According to HSE06, K3NaZn12O14 (space group Pm) has a calculated direct band gap of 2.47 eV.
At the HSE06 level, Ga<sub>2</sub>MgTe<sub>4</sub> (space group Pc) shows a calculated direct band gap of 2.32 eV and a calculated E<sub>g</sub>^SOC of 1.79 eV.
According to HSE06, KErSi2O6 (space group C2/c) (remark: 4f levels left out) has a calculated direct band gap of 6.89 eV and a calculated E<sub>g</sub>^SOC of 6.89 eV.
According to HSE06, Mg<sub>2</sub>Sr<sub>6</sub>Sb<sub>2</sub>Te<sub>5</sub> (space group R-3m) has a calculated direct band gap of 2.48 eV and a calculated E<sub>g</sub>^SOC of 1.56 eV.